DFT results

- methylated amorphous SiO2 as a model for SiOCH, with 2.8 Si–CH3 nm⁻² and 1.4 OH nm⁻², reaction O-H* + Ru(EtCp)2 → O-Ru(EtCp)* + EtCpH (Ru(EtCp)2 = bis(ethylcyclopentadienyl)ruthenium) at a full inhibitor layer of butyl(dimethylamino)dimethylsilane (bound by SiMe2(nBu)(NMe2) + H* → SiC6H15* + C2H7N; 0.7 per nm²), 1.45 nm² of surface per supercell: HSE06-D3(BJ)//r²SCAN+rVV10 (remark: not checked against measurements; one patch of a glass that a learned potential made; the slab may have a lower form) transition-state energy (relative to the separated reactants) 2.14 eV, activation barrier (from the adsorbed state) 2.92 eV, shift of the transition-state energy by the inhibitor (inhibited less uninhibited surface, each at its best site) 0.90 eV, reaction energy (from the separated reactants to the adsorbed products) 1.35 eV, reaction energy (from the separated reactants to the separated products) 2.80 eV
- clean (110) facet of W, reaction HfCl4 → HfCl3* + Cl* at a full inhibitor layer of bis(dimethylamino)dimethylsilane (bound by SiMe2(NMe2)2 → SiC4H12N* + C2H6N*; 1.3 per nm²), less one molecule per cell,, 1.48 nm² of surface per supercell: rev-vdW-DF2//r²SCAN+rVV10 (remark: not checked against measurements) transition-state energy (relative to the separated reactants) -2.39 eV, activation barrier (from the adsorbed state) 0.19 eV, shift of the transition-state energy by the inhibitor (inhibited less uninhibited surface, each at its best site) 0.23 eV, reaction energy (from the separated reactants to the adsorbed products) -2.49 eV
- clean (0001) facet of Ru, reaction HfI4 → HfI3* + I* at a full inhibitor layer of butanal (bound by butanal → C4H7O* + ½ H2; 3.8 per nm²), 1.57 nm² of surface per supercell: r²SCAN+rVV10 (remark: not checked against measurements; the inhibitors move aside, over an unknown barrier; the top may be a constrained point on the way into the layer) transition-state energy (relative to the separated reactants) -0.32 eV, shift of the transition-state energy by the inhibitor (inhibited less uninhibited surface, each at its best site) 5.26 eV
- non-crystalline Al2O3 with 7.2 surface OH groups per square nanometer, reaction O-H* + RuCpEt(CO)2 → O-RuEt(CO)2* + CpH (RuCpEt(CO)2 = dicarbonyl(cyclopentadienyl)(ethyl)ruthenium), 1.11 nm² of surface per supercell: r²SCAN+rVV10 (remark: this method missed its lab check on barriers; a higher saddle may lie on the way; one patch of a glass that a learned potential made; the slab has a lower form) transition-state energy (relative to the separated reactants) 0.29 eV
- amorphous Si3N4, surface groups: 4.3 NH2/nm² + 4.3 NH/nm², reaction N-H* + Ru(EtCp)2 → N-Ru(EtCp)* + EtCpH (Ru(EtCp)2 = bis(ethylcyclopentadienyl)ruthenium) at a full inhibitor layer of butyltrihydroxysilane (bound by Si(nBu)(OH)3 + NH2* → SiC4H11O3* + NH3; 3.4 per nm²), 1.16 nm² of surface per supercell: HSE06-D3(BJ)//r²SCAN+rVV10 (remark: not checked against measurements; from a constrained structure, not a true saddle; its edge-sharing tetrahedra may be unusually reactive; one patch of a glass that a learned potential made; the slab has a lower form) transition-state energy (relative to the separated reactants) 5.77 eV, activation barrier (from the adsorbed state) 6.70 eV, shift of the transition-state energy by the inhibitor (inhibited less uninhibited surface, each at its best site) 4.09 eV